Task: estimate the r2SCAN with spin-orbit coupling, ΔSCF scaled to measurement result for CsBaScGe2O7 (P2_1/m, no. 11).
Answer: energy of Pb²⁺'s A band in absorption 4.94 eV